DFT results

Compound  Symmetry  System  Method  Remark  Result
L12 Cu<sub>3</sub>Pt  -  vanadium replacing platinum, 1 out of 8  LDA  doubtful  net μ<sub>spin</sub> per cell 2.727 μ_B
FeAs<sub>4</sub>  C2/m  (001) face, d<sub>slab</sub> = 9.3 Å  HSE12s  -  work function Φ 5.15 eV